First-principles data

Zn2GaAlTe4 in I-42m
functional: r2SCAN+rVV10
enthalpy of formation: -0.29 eV per atom

high-pressure orthorhombic FeP4
functional: PBE
enthalpy of formation: -0.40 eV per atom

NbSeCl3 in P2/c
functional: r2SCAN+D4
enthalpy of formation: -1.40 eV per atom

Li2MnF5 in P-1
functional: r2SCAN+rVV10
enthalpy of formation: -3.03 eV per atom